Computed values

Pt3Zn5 (Cmmm, No. 65); r2SCAN+SOC; mean density of states in a window of roughly ±0.2 eV centred on E_F: 0.242 states/eV per atom
AlAs2Ga2P (Imm2, No. 44); LDA; orientationally averaged effective hole mass (harmonic average): 0.158 m_0
Ca2GaGe (Amm2, No. 38); GGA-PBEsol; softest optical mode frequency at q = 0 (negative if unstable): 111.8 cm-1; dimensionless electron–phonon coupling λ_el-ph: 0.199; electron mean free path at 300 K: 9.303 nm
AgCaLaY (P4mm, No. 99); LDA; mean density of states in a window of roughly ±0.2 eV centred on E_F: 1.151 states/eV per atom
Ag2AlBS4 (I-4, No. 82), +1.5% biaxial strain in the (001) plane, other dimensions held; MACE-MPA-0 (machine-learned potential); energy relative to the unstrained structure: 4.231 meV per atom; average in-plane normal stress (+ tensile, − compressive): 2.288 GPa
LiSe8 (C2/m, No. 12); LDA; formation enthalpy: -0.04 eV/atom
rock salt lead selenide (Fm-3m, No. 225), +2.4% biaxial strain in the (110) plane; GFN1-xTB (tight binding); energy relative to the unstrained structure: 15.70 meV per atom; average in-plane normal stress (+ tensile, − compressive): 3.917 GPa
AgS2Sc (P-4m2, No. 115); GGA-PBEsol; θ_D^el: 180.2 K
MoSi2V5 (P-4m2, No. 115); GGA-PBEsol (remark: without LO-TO splitting); highest phonon wavenumber at q = 0 (without LO–TO splitting): 365 cm-1
Fe3V (Pm-3m, No. 221), -0.5% uniaxial strain along [111]; SCAN (remark: doubtful); theoretical energy band gap: 0.00 eV
Y3AgAl3Si2 (P-62m); GGA-PBEsol; elastic stiffness c44: 82.11 GPa; isotropic Poisson ratio (VRH): 0.244; longitudinal sound speed in the polycrystalline material: 5.887 km s⁻¹; polycrystalline shear wave velocity: 3.427 km s⁻¹; θ_D^el: 421.2 K
strontium peroxide (SrO2) (P4_2/mnm, No. 136); MACE-MPA-0 (machine-learned potential); energy per atom referenced to the C2/c structure: 68.89 meV per atom